{"compound": "TiNbC2", "space_group": "P4/mmm", "method": "SCAN", "remark": "doubtful: it includes the strain energy of another functional's geometry", "enthalpy of formation [eV/atom]": -0.9}